{"formula": "amorphous InGaO_x (In/Ga = 1/1)", "case": "In atom (neighbours O at 2.08, 2.12, 2.16, 2.19 and 2.23 Å; nearest metal In at 3.23 Å; 3.54 Å from the defect) at an O vacancy (charge +2; the missing O was bonded to 3 In and 1 Ga; nearest metals In at 2.0 Å, In at 2.1 Å, Ga at 2.3 Å, In at 2.5 Å and Ga at 3.3 Å)", "xc": "LAK ΔSCF on r²SCAN geometries", "remark": "not checked against measurements; a learned potential made the glass; without the cell's charged background, about 0.2 eV higher per unit of positive charge", "core-level In 3d binding-energy shift (relative to its element's mean in the defect-free film) [eV]": 0.56}
{"formula": "α-quartz SiO2", "sg": "P3221", "case": "sodium interstitial defect complexed with a substitutional boron impurity at the silicon site, charge +1, spin 1/2, about C1 symmetry, nucleus: O with 2 Si at 1.60 to 1.62 Å, 2.5 Å from the atom with the most spin", "xc": "HSE06 hybrid DFT", "remark": "not fully relaxed", "net p spin on the atom (in its PAW sphere) [electrons]": 0.053}
{"formula": "amorphous InZnO_x (In/Zn = 1/1)", "case": "O atom (neighbours In at 2.05 Å (which has 4 O), In at 2.06 Å (5 O), In at 2.15 Å (6 O); 3.3 Å from the defect) at an O vacancy (charge +2; the missing O was bonded to 4 In; nearest metals In at 2.3 Å, In at 2.5 Å, In at 2.7 Å, In at 2.8 Å and Zn at 3.1 Å)", "xc": "LAK on r²SCAN geometries", "remark": "such values missed their lab check; a learned potential made the glass; includes a lasting rearrangement of the glass", "quadrupole coupling C_Q of ¹⁷O [MHz]": 6.51, "field-gradient asymmetry η": 0.24}
{"formula": "amorphous InGaO_x (In/Ga = 2/1)", "case": "O atom (bonded to 3 In and 1 Ga; 2.79 Å from the defect) at interstitial H (charge -1; as H on metal; nearest metals In at 1.8 Å, Ga at 2.5 Å, Ga at 2.8 Å, Ga at 2.9 Å and Ga at 3.0 Å)", "xc": "LAK on r²SCAN geometries", "remark": "such values missed their lab check; a learned potential made the glass; usually not the lowest form at this charge; includes a lasting rearrangement of the glass; the sign means little, as η is near 1", "quadrupole coupling C_Q of ¹⁷O [MHz]": -2.42}
{"formula": "thermal ALD of Rh on Rh(211) from Rh(hfac)(CO)2, then H2", "case": "doses: 10 Pa for 2 s then 100 Pa for 10 s, with 5 s purges, hfac: hexafluoroacetylacetonate", "xc": "a mean-field microkinetic model on rev-vdW-DF2 (worse than guessing on published processes)", "remark": "this model missed its lab check; every site acts as a step edge in the model; the precursor already loosens a ligand as it lands; the model has no sink for the precursor's carbon, so any that stays limits growth; no sign that the precursor is stable; the precursor may go on decomposing, so the real window may end far lower; the film may be impure", "highest temperature of the ALD window (scanned from 50 to 400 °C) [°C]": 400}
{"formula": "the product complex of the gas-phase protolysis RhF6 + HCOOH → Rh(HCOO)F5 + HF", "case": "quartet", "xc": "ωB97X-D3(BJ)", "H-F distance (bond that the reaction forms) [Å]": 0.95, "H-F Mayer bond order (bond that the reaction forms)": 0.88}
{"formula": "Si dangling bond back-bonded to three Si atoms, plus added CH3, near the HfO2/Si(001) interface", "case": "depth 0.6 Å in the Si, upper (001) face against HfO2, interface 1", "xc": "r2SCAN meta-GGA", "remark": "one site in one model; its depth differs with its charge; this method missed its lab check", "C-H bond length (charge state 0) [Å]": 1.092, "harmonic C-H stretch wavenumber (charge state 0) [cm-1]": 3056, "anharmonic C-H stretch wavenumber (charge state 0) [cm-1]": 2930, "harmonic C-D stretch wavenumber (charge state 0) [cm-1]": 2243, "anharmonic C-D stretch wavenumber (charge state 0) [cm-1]": 2175}
{"formula": "Ge dangling bond back-bonded to three Si atoms near the SiO2/relaxed Si0.75Ge0.25(001) interface", "case": "0.5 Å into the Si0.75Ge0.25 from interface 2, total charge 0, reaction: Ge• + H2O → Ge-OH + H", "xc": "RPBE", "remark": "one path at one site in one model; the released atom ends up bonded, not free; not checked against measurements", "energy of the transition state relative to the neutral dangling bond alone and H2O in the gas [eV]": 1.46, "energy of the final state relative to the neutral dangling bond alone and H2O in the gas [eV]": 0.88}
{"formula": "bare Ag(111)", "case": "ordered monolayer of the phosphonic acid C11H25O3P (R-PO(OH)2 → RPO3H* + ½ H2, R = undecyl), 4.63 molecules per nm², 1 per cell", "xc": "r²SCAN+rVV10 on rev-vdW-DF2 geometries", "remark": "this kind of calculation missed its lab check; such changes were mostly too negative", "change in work function on coating [eV]": -0.66}
{"formula": "clean (110)-oriented GaAs surface", "case": "Ga atom (in C4H10Ga; bonded to 2 C, and to 2 As of the surface) of reacted GaEt3 (split into C4H10Ga (on As) and C2H5 (on Ga)), at a coverage of 0.74/nm²", "xc": "PBEsol ΔSCF on r²SCAN+rVV10 geometries", "remark": "not checked against measurements; other products may be lower", "core-level Ga 2p3/2 binding-energy shift (relative to Ga bonded to 3 C in gaseous GaEt3) [eV]": -1.03}
{"formula": "zinc-blende CdTe", "sg": "F-43m", "case": "Co on Cd's site, in its lowest form at each charge", "xc": "HSE06 hybrid DFT", "remark": "not checked against measurements", "relaxation volume (charge 0) [Å³]": -15.7, "slope of the formation energy with tensile biaxial strain in the (001) plane (charge 0) [meV/%]": 27, "slope of the formation energy with tensile strain under uniaxial stress along [110] (charge 0) [meV/%]": 14}
{"formula": "NH3-assisted hydrolysis of the Ge-H bond in GeH2(GeH3)-H, a Ge cluster model, in water", "case": "3 extra explicit H2O, [etchant] = 1 M, direct route, no adduct", "xc": "B3LYP-D4/C-PCM", "remark": "this method missed its lab check; ωB97M-V's barriers for Ge and SiGe are far above those from measured etch rates", "Gibbs energy rise at 25 °C (between the two points that set ωB97M-V's barrier) [kJ/mol]": 152.5}
{"formula": "HfZrO4", "sg": "Pc", "case": "oxygen interstitial, total magnetic moment 0 μB for q = +2 and 1 μB for q = +1, metastable configuration at q = +1", "xc": "HISS", "remark": "a lower electronic state was found; one charge is never the lowest (negative U); such values missed their lab check", "relaxation energy (charge +2, from the geometry of charge +1) [eV]": 3.13, "Huang Rhys factor (charge +2, from the geometry of charge +1)": 40, "effective phonon energy (charge +2, along the +2/+1 configuration coordinate) [meV]": 77, "relaxation energy (charge +1, from the geometry of charge +2) [eV]": 4.08, "Huang Rhys factor (charge +1, from the geometry of charge +2)": 110, "effective phonon energy (charge +1, along the +2/+1 configuration coordinate) [meV]": 35}
{"formula": "wurtzite GaN", "sg": "P63mc", "case": "fluorine interstitial defect complexed with a substitutional lithium impurity at the gallium site, spin magnetic moments of 1 and 0 μB in charge states 0 and -1, respectively", "xc": "r²SCAN + one-dimensional multiphonon theory with HSE06 coupling", "remark": "the same atoms are lower as another defect; from an extrapolated curve; near or past the s-wave limit, so it only shows fast capture; such values missed their lab check badly, and real capture can be far faster", "direct multiphonon capture cross-section at 300 K (hole capture at charge -1) [cm²]": 2.6e-13}
{"formula": "Si2N2O", "sg": "Cmc21", "case": "vacancy of Si, in its lowest form at each charge", "xc": "r2SCAN meta-GGA", "remark": "a doubtful state; not checked against measurements", "transition level above valence band (+1/0) [eV]": 0.61, "pressure coefficient of the transition level's height above the valence band (+1/0) [meV/GPa]": 7, "pressure coefficient of the transition level's depth below the conduction band (+1/0) [meV/GPa]": 60}
{"formula": "gaseous SiHMe(OEt)2", "case": "name: diethoxy(methyl)silane (DEMS)", "xc": "G0W0@ωB97X-D3(BJ)//ωB97X-D3(BJ)", "binding energy of occupied level 7 (counted from the highest, with levels of like energy grouped) [eV]": 14.2, "binding energy of occupied level 8 (counted from the highest, with levels of like energy grouped) [eV]": 14.5, "binding energy of occupied level 9 (counted from the highest, with levels of like energy grouped) [eV]": 14.6, "binding energy of occupied level 10 (counted from the highest, with levels of like energy grouped) [eV]": 14.9, "binding energy of occupied level 11 (counted from the highest, with levels of like energy grouped) [eV]": 16.0, "binding energy of occupied level 12 (counted from the highest, with levels of like energy grouped) [eV]": 16.4}
{"formula": "decomposition Al(N(CH3)2)3(a) → Al(N(CH3)2)2(a) + N(CH3)2(a) on pre-covered Al-terminated RuAl(100), 11.2 F nm⁻²", "case": "periodic surface cell of 1.61 square nanometres", "xc": "RPBE//rev-vdW-DF2", "remark": "the layer rearranges into a higher form than its reference, and a lower one may exist; the barrier may be too high, as the path starts above the reactants' lowest state; the search may have missed a lower arrangement of the layer", "activation barrier from the adsorbed reactant [eV]": 0.37}
{"formula": "MoC", "sg": "P-6m2", "case": "diffusion of interstitial sodium", "xc": "r2SCAN meta-GGA", "Bader charge of Na (in the lowest state) [e]": 0.66, "magnetic moment of Na (in the lowest state) [μB]": 0, "relaxation volume (in the lowest state) [Å³]": 14.0, "shortest Na-C distance (in the lowest state) [Å]": 1.92, "shortest Na-Mo distance (in the lowest state) [Å]": 2.31}
{"formula": "m-ZrO2", "case": "substitutional strontium impurity at the zirconium site complexed with a substitutional chlorine impurity at the oxygen site, charge -2, spin 1/2, on the O site with 3 Zr at a mean 2.09 Å, about C1 symmetry, nucleus: O with 4 Zr at 2.13 to 2.23 Å, 2.15 Å from the atom with the most spin", "xc": "DD-PBE0 on HSE06 geometries", "isotropic ¹⁷O hyperfine coupling a [MHz]": 0.07, "axial ¹⁷O hyperfine coupling b (A∥ = a + 2b) [MHz]": -2.93, "quadrupole coupling eQVzz/h of ¹⁷O [MHz]": -1.05, "net spin on the atom (in its Voronoi cell) [electrons]": 0.040}
{"formula": "Ru(CH2CHCHCH2)(PhEt) adsorbed on Ru(10-15) precovered with 5.9 CO per nm²", "case": "1.69 nm² cell, PhEt: ethylbenzene", "xc": "r²SCAN+rVV10//rev-vdW-DF2", "remark": "the same calculation in rev-vdW-DF2 missed its lab check on clean surfaces; an adsorbed state may be short-lived", "adsorption energy (negative if bound) [eV]": -4.54, "change in adsorption energy from the clean surface (positive if weaker) [eV]": 0.53}
{"formula": "NbCl5 adsorbed on Si-terminated NbSi2(10-12) precovered with 6.5 CH3 per nm²", "case": "1.53 nm² cell", "xc": "optB88-vdW//rev-vdW-DF2", "remark": "may include a further rebuilding of the surface; a rough estimate, and no saddle; the path's top lies elsewhere", "energy to press the molecule through the layer, relative to the gas [eV]": 0.45}
{"formula": "cubic Y2O3", "case": "oxygen interstitial complexed with a substitutional silicon impurity at the yttrium site, most stable configuration of each charge state", "xc": "DD-r²SCAN", "remark": "the pair may not be bound; not checked against measurements", "lowest principal value of the elastic dipole (positive if it expands the crystal) (charge -3, Fermi level at the valence band top) [eV]": 2.9, "middle principal value of the elastic dipole (positive if it expands the crystal) (charge -3, Fermi level at the valence band top) [eV]": 6.8, "highest principal value of the elastic dipole (positive if it expands the crystal) (charge -3, Fermi level at the valence band top) [eV]": 18.7}
{"formula": "amorphous In-Ga-Zn oxide (In:Ga:Zn = 3:2:1)", "case": "O atom (bonded to 3 In and 1 Zn; 2.66 Å from the defect) at an O vacancy with one H 2.3 Å away (charge -1; as H on metal; the missing O was bonded to 2 In and 2 Ga; the metals nearest to the vacant site are In at 1.8 Å, Ga at 2.2 Å, In at 2.4 Å, Ga at 2.4 Å and In at 2.8 Å)", "xc": "LAK on r²SCAN geometries", "remark": "such values missed their lab check; a learned potential made the glass; metals trap two of the electrons, and in HSE06 such forms are almost never as stable as charge +1", "quadrupole coupling C_Q of ¹⁷O [MHz]": 2.87}
{"formula": "amorphous InGaO_x (In/Ga = 3/1)", "case": "O atom (bonded to 3 In; 2.80 Å from the defect) at interstitial H (charge -1; as H on metal; nearest metals In at 1.8 Å, In at 2.1 Å, In at 2.8 Å, In at 2.9 Å and In at 3.5 Å)", "xc": "r2SCAN meta-GGA", "remark": "such values missed their lab check; a learned potential made the glass; usually not the lowest form at this charge", "quadrupole coupling C_Q of ¹⁷O [MHz]": 5.36, "field-gradient asymmetry η": 0.51}
{"formula": "hydroxylated m-HfO2(-111) with terminal and bridging OH coverages of 2.3 and 2.3 nm⁻²", "case": "surface O atom (bonded to 3 Hf, and to Mo of the adsorbate; 1.6 Å below the adsorbate-free surface's top heavy atom) beside the adsorbed product of the step O-H* + O-MoO2Cl* → (O)2MoO2* + HCl (earlier: MoO2Cl2 binds at O-H and loses Cl as HCl), at a coverage of 0.76/nm²", "xc": "r²SCAN ΔSCF on r²SCAN+rVV10 geometries", "remark": "its lab check passed, but had no case like this; the product may have lower forms", "core-level O 1s binding energy (from the vacuum level of the adsorbate-free surface, calibrated to one measured line) [eV]": 534.69, "core-level O 1s binding-energy shift (relative to the substrate's own line) [eV]": -0.51, "initial-state part of the O 1s shift (relative to the substrate's own line) [eV]": -0.61, "final-state (screening) part of the O 1s shift (relative to the substrate's own line) [eV]": 0.10}
{"formula": "aqueous [Hf(C6H4O2)(OH)(H2O)4]⁺", "case": "pentagonal bipyramidal, singlet, ligand bound by 2 phenolic O; ligand, in any protonation state: catecholate", "xc": "B3LYP-D4/C-PCM with no outer waters", "O-H bond length of the most positive H [Å]": 0.971, "zero-point energy [kJ/mol]": 515.5, "coordination number of Hf": 7}
{"formula": "the reactant complex of the gas-phase ligand exchange TaHBr4 + AlH3 → TaH2Br3 + AlH2Br", "case": "singlet", "xc": "ωB97X-D3(BJ)", "entropy at 298 K and 1 bar relative to the separated reactants [J/(mol K)]": -159.5, "Ta-Al distance (additional bond between the two reactants) [Å]": 2.84, "Ta-Al Mayer bond order (additional bond between the two reactants)": 0.39, "H-Al distance (additional bond between the two reactants) [Å]": 1.72, "H-Al Mayer bond order (additional bond between the two reactants)": 0.41, "total Hirshfeld charge on the first reactant's atoms [e]": 0.03}
{"formula": "gaseous SiH2(NH2)", "case": "name: amidodihydridosilicon", "xc": "G0W0@ωB97X-D3(BJ)//ωB97X-D3(BJ)", "remark": "not checked against measurements", "binding energy of occupied level 1 (counted from the highest, with levels of like energy grouped) [eV]": 7.8, "binding energy of occupied level 2 (counted from the highest, with levels of like energy grouped) [eV]": 10.7, "binding energy of occupied level 3 (counted from the highest, with levels of like energy grouped) [eV]": 11.6, "binding energy of occupied level 4 (counted from the highest, with levels of like energy grouped) [eV]": 12.3, "binding energy of occupied level 5 (counted from the highest, with levels of like energy grouped) [eV]": 12.6, "binding energy of occupied level 6 (counted from the highest, with levels of like energy grouped) [eV]": 13.8}
{"formula": "B1 MgO", "case": "substitutional lead impurity at the magnesium site, charge +1, spin 1/2, about Oh symmetry, nucleus: Mg with 6 O at 2.06 to 2.16 Å, 3.06 Å from the atom with the most spin, mean of 12 alike", "xc": "PBEsol on HSE06 geometries", "remark": "the isotropic part lacks core polarization", "isotropic ²⁵Mg hyperfine coupling a [MHz]": 0.54, "axial ²⁵Mg hyperfine coupling b (A∥ = a + 2b) [MHz]": -0.07}
{"formula": "isolated Cu atom on a WS2 monolayer under 3% in-plane biaxial tensile strain", "xc": "HSE06//r²SCAN+rVV10", "remark": "the same calculation in r2SCAN+rVV10 missed its lab check on barriers", "hopping diffusion barrier in the easiest direction [eV]": 0.225}
{"formula": "amorphous GaZnO_x (Ga/Zn = 1/1)", "case": "O atom (bonded to 1 Ga and 3 Zn; 3.84 Å from the defect) at interstitial H (charge -1; as a hydroxyl; nearest metals Ga at 2.3 Å, Zn at 2.4 Å, Zn at 2.6 Å, Zn at 2.7 Å and Zn at 2.9 Å)", "xc": "LAK on r²SCAN geometries", "remark": "such values missed their lab check; a learned potential made the glass; metals trap two of the electrons", "quadrupole coupling C_Q of ¹⁷O [MHz]": -3.14}
{"formula": "Mg solutes at the symmetric Σ11 (332)[1-10] tilt boundary in fcc Cu", "case": "with 0.83 solute atoms per square nanometre", "xc": "DFT (PBEsol)", "remark": "the same calculation in r2SCAN missed its lab check", "segregation energy from its most stable site in bulk Cu (negative if bound) (most stable site) [eV]": -0.51}